DFT results

OsAl (space group Pm-3m, no. 221), bound H–vacancy pair, with the vacancy on the Os site,, H coordinated by 1 Os and 4 Al
functional: r2SCAN
shortest H-Os distance: 1.67 Å
shortest H-Al distance: 2.15 Å
distance of H from the nearest ideal Os site (a vacated one): 1.31 Å